SrAg2S2 (space group I4/mmm, No. 139) | rMGGAC | hole effective mass (harmonic mean over directions) 0.668 m_e